Computed values

| Formula | Space group | Case | Method | Remark | Result |
|---|---|---|---|---|---|
| Ti(CH3CH(CH2)CH3)Cl3 adsorbed on Al-terminated γ-TiAl(110) | - | - | rev-vdW-DF2 | this method missed its lab check | formation energy referenced to solid Ti and gas-phase CH4, HCl and H2 -3.43 eV |
| TiCl4 | P21/c | - | optB88-vdW//rev-vdW-DF2 | has imaginary modes; on a k-mesh that can miss the band edges | theoretical Eg 3.24 eV |
| α-quartz SiO2(0001) surface with a geminal silanol density of 9.7 nm⁻² | - | ordered monolayer of the aminosilane C6H17NSi (O-H* + R-SiMe2(NMe2) → O-SiMe2R* + HNMe2, R = ethyl), 3.25 molecules per nm², 2 per cell | rev-vdW-DF2 | not checked against measurements | per-molecule reaction energy ΔEr (from the uncoated surface and gaseous reactant, ΔEr < 0 favorable) -0.37 eV; areal reaction energy ΔE/A (uncoated surface and gas as reference, ΔE < 0 favorable) -1.2 eV/nm² |
| isolated neutral I–Ba diatomic system | - | lowest electronic state found, positive if the Ba end is positive | scalar-relativistic r²SCAN | - | dipole moment at R = 2.4 Å 3.33 D; dipole moment at R = 2.6 Å 3.79 D |
| hydroxylated α-Al2O3(0001), with 15.3 bridging OH per nm², after replacing 15.3 OH per nm² by F | - | 1.37 nm² cell | r²SCAN+rVV10 | - | Q_Bader (mean, before modification) of surface Al that ends up bonded to 3 added F 2.60 e; q_Al from Bader analysis, averaged over surface Al with 3 bonded added F, after modification 2.62 e; mean d(Al–O) of intact back bonds, pre-modification, surface Al receiving 3 added F 1.909 Å; average backbond length to O after the modification for surface Al bound to 3 of the added F (intact backbonds only) 1.905 Å |
| magnesium monoxide | Fm-3m, #225 | phosphorus dopant on an oxygen site, charge 0, spin 1/2, about D3d symmetry, nucleus: O with 6 Mg at 2.09 to 2.18 Å, 3.01 Å from the atom with the most spin, mean of 6 alike | DD-PBE0 on HSE06 geometries | - | a_iso(¹⁷O) -18.4 MHz; oxygen-17 anisotropic hyperfine constant b, defined by A∥ = a + 2b -6.43 MHz; ¹⁷O quadrupole coupling constant -0.54 MHz; spin density integrated over the atom's Voronoi cell 0.039 electrons |
| hydroxylated wurtzite ZnO(0001) (5.6 bridging OH/nm²) | - | surface O atom (bonded to H and 2 Zn; accepting an H bond from O, donating an H bond to O; 0.2 Å above the adsorbate-free surface's top heavy atom) beside the adsorbed product of the step O-ZnEt* + O3 → O-Zn(CH2CH2-OOOH)* (earlier: ZnEt2 binds at O-H and loses Et as C2H6), coverage 0.92 per nm² | r²SCAN ΔSCF on r²SCAN+rVV10 geometries | its lab check passed, but had no case like this; the slab has an unscreened polarization field; the product may have lower forms | screening component of the substrate-referenced oxygen 1s binding-energy shift 0.97 eV |
| uncharged aqueous species [Sr(HPO4)(H2O)7] | - | square antiprismatic, singlet, ligand bound by 1 phosphoryl O, protonated at phosphoryl O; ligand, in any protonation state: phosphate | ωB97M-V/SMD//B3LYP-D4 with no outer waters | - | IAO partial charge of Sr 1.79 e; IAO charge on the HPO4 ligand -1.67 e; mean IAO charge of the aqua ligands -0.02 e; most positive IAO partial charge among the hydrogen atoms 0.425 e |
| clean Si0.25Ge0.75(001)-2×1 | - | band of the antisymmetric deformation of SiH3 bonded to Si (mixed with the scissor of SiH2 bonded to two Si; 3 modes per cell) at the reacting site after the step Si2H6(g) → Si2H5* + H* (at the two atoms of one dimer (bare Si and bare Si)), 2.5 nm² cell | rev-vdW-DF2 | not checked against measurements; the product may have lower forms | IR intensity per cell with the field normal to the surface 59 km/mol |
| cyclo[CH(SiCl3)CHCHCHCH] adsorbate on tetragonal MoSi2(112) with Si termination | - | - | detailed balance with unit sticking on r²SCAN+rVV10//rev-vdW-DF2 | the same calculation in rev-vdW-DF2 missed its lab check on binding energies | log10 of the desorption rate constant in s⁻¹ at 200 °C -1.6; log10 of the desorption rate constant in s⁻¹ at 300 °C 2.0; log10 of the desorption rate constant in s⁻¹ at 400 °C 4.5 |
| EtCpH adsorbed on Al-terminated RuAl(100) | - | EtCpH: 1-ethylcyclopentadiene | detailed balance with unit sticking on r²SCAN+rVV10//rev-vdW-DF2 | the same calculation in rev-vdW-DF2 missed its lab check on binding energies | log10 of the desorption rate constant in s⁻¹ at 200 °C 4.2; log10 of the desorption rate constant in s⁻¹ at 300 °C 6.7; log10 of the desorption rate constant in s⁻¹ at 400 °C 8.5 |
| atomic hydrogen (one atom) on freestanding 1L 1H-WS2 with one vacancy in the top S sublayer | - | at the transition state for passing through | r²SCAN+rVV10 | - | sheet deformation energy 0.42 eV; total magnetic moment 1 μB |
| amorphous Ga-Zn oxide (Ga:Zn = 1:2) | - | Zn atom (bonded to 4 O; 3.88 Å from the defect) at interstitial H (charge +1; as a hydroxyl; nearest metals Zn at 2.5 Å, Zn at 2.5 Å, Zn at 2.5 Å, Zn at 2.9 Å and Ga at 2.9 Å) | r2SCAN | not checked against measurements; a learned potential made the glass; without the cell's charged background, about 0.2 eV higher per unit of positive charge; with the core hole its sign may differ | initial-state Zn 1s core-level binding energy shift relative to the Zn average in the defect-free film 0.67 eV; initial-state chemical shift of the Zn 1s XPS binding energy from the same atom's defect-free value -0.02 eV |
| a-InGaO (In:Ga = 1:2) | - | O atom (bonded to 1 In and 2 Ga; 3.26 Å from the defect) at interstitial H (charge +1; as a hydroxyl; nearest metals Ga at 2.5 Å, Ga at 2.6 Å, In at 2.7 Å, Ga at 2.7 Å and In at 2.9 Å) | r2SCAN | such values missed their lab check; a learned potential made the glass; includes a lasting rearrangement of the glass | ¹⁷O quadrupolar coupling constant C_Q 3.09 MHz; ηQ 0.21 |
| e + MoO2Cl2 → O + MoOCl2+ + 2e (dissociative ionization, gas phase) | - | - | PBE0-D3(BJ)//ωB97X-D3(BJ) | not checked against measurements | reaction threshold energy from thermochemistry at 0 K 15.06 eV |
| (110) face of bare tantalum | - | ordered monolayer of the thiol C6H6S (R-SH → RS* + ½ H2, R = phenyl), 3.72 molecules per nm², 2 per cell | BEEF-vdW on rev-vdW-DF2 geometries | not checked against measurements; a packing with broken molecules is lower, so the layer may not last | per-molecule reaction energy ΔEr (from the uncoated surface and gaseous reactant, ΔEr < 0 favorable) -2.57 eV |
| Hf0.5Zr0.5O2:Ti (Pca2₁, Ti on 6.25% of cation sites) | - | (001) film at -3% biaxial strain, one quasi-random Hf15Zr15Ti2O64 cell, single domain, axis 1 the long one and 3 along the polarization as counted from fluorite | r²SCAN+rVV10 | not checked against measurements | C11 489 GPa; C22 403 GPa; C33 429 GPa; C23 165 GPa; C13 149 GPa; C12 223 GPa |
| isolated neutral F–Sb diatomic system | - | lowest electronic state found, relative to the separate atoms | scalar-relativistic r²SCAN | not checked against measurements | interatomic potential energy U(r) at r = 0.5 Å 915.0 eV; interatomic potential energy U(r) at r = 0.6 Å 513.7 eV; interatomic potential energy U(r) at r = 0.7 Å 305.9 eV; interatomic potential energy U(r) at r = 0.8 Å 191.7 eV; interatomic potential energy U(r) at r = 0.9 Å 122.6 eV; interatomic potential energy U(r) at r = 1 Å 74.57 eV |
| amorphous In-Ga-Zn oxide (In:Ga:Zn = 2:3:1) | - | O atom (bonded to 2 In, 1 Ga and 1 Zn; 3.59 Å from the defect) at interstitial H (charge -1; as a hydroxyl; nearest metals Ga at 2.3 Å, Ga at 2.4 Å, Ga at 2.5 Å, In at 2.5 Å and In at 2.8 Å) | LAK on r²SCAN geometries | such values missed their lab check; a learned potential made the glass; it may ionize in a larger cell; metals trap two of the electrons, and in HSE06 such forms are almost never as stable as charge +1 | ¹⁷O quadrupolar coupling constant C_Q 2.95 MHz |
| the reaction SiHBr2* → SiHBr* + Br* on Si-terminated ZrSi2(021) (axes c < a < b) | - | - | harmonic transition-state theory on optB88-vdW//rev-vdW-DF2 | the same calculation in rev-vdW-DF2 missed its lab check on barriers | log₁₀ of the forward rate constant kf (s⁻¹) at 200 °C 7.0; log₁₀ of the forward rate constant kf (s⁻¹) at 300 °C 8.1; log₁₀ of the forward rate constant kf (s⁻¹) at 400 °C 8.8; base-10 logarithm of the per-site reverse rate constant in s⁻¹ at 300 °C and unit coverages 1.8 |
| gaseous W(NH2)⁺ | - | quintet, cation of: amidotungsten | ωB97X-D3(BJ) | - | charge on the W atom from Hirshfeld population analysis (HPA) 0.85 e; Hirshfeld charge of the amido ligand 0.15 e; Hirshfeld spin population on the W atom 3.99; Hirshfeld spin population of the amido group 0.01 |
| zinc-blende boron monophosphide | - | hydrogen dopant on a phosphorus site, neutral, H relaxed off the site, 1e20 defects/cm³ | HSE06 (partly with r²SCAN force constants) + T-matrix and Boltzmann transport | the same calculation in r2SCAN missed its lab check; from a small supercell, whose images affect the defect strongly | mode-averaged phonon-defect scattering rate at 1.5 THz with only the interatomic force constants (IFCs) perturbed 0.24 ns⁻¹; mode-averaged phonon-defect scattering rate at 2 THz with only the interatomic force constants (IFCs) perturbed 0.89 ns⁻¹; mode-averaged phonon-defect scattering rate at 3 THz with only the interatomic force constants (IFCs) perturbed 15 ns⁻¹; mode-averaged phonon-defect scattering rate at 4 THz with only the interatomic force constants (IFCs) perturbed 120 ns⁻¹; mode-averaged phonon-defect scattering rate at 6 THz with only the interatomic force constants (IFCs) perturbed 170 ns⁻¹; mode-averaged phonon-defect scattering rate at 8 THz with only the interatomic force constants (IFCs) perturbed 150 ns⁻¹ |
| gaseous Zr(NH2)⁻ | - | triplet, anion of: amidozirconium | r²SCAN-D4//ωB97X-D3(BJ) | the singlet is spin-contaminated, so the true gap is probably about twice this | relative electronic energy of the singlet (triplet = 0) 0.18 eV |
| zinc-blende GeSi | - | carbon dopant on a germanium site, ordered model, neutral, 1e20 defects/cm³ | PBEsol (partly with r²SCAN force constants) + T-matrix and Boltzmann transport | the same calculation in r2SCAN missed its lab check; the real, disordered material conducts heat much less well | suppression of the phonon thermal conductivity at 300 K 40 %; additional thermal resistivity at 300 K 6.1 m K/kW |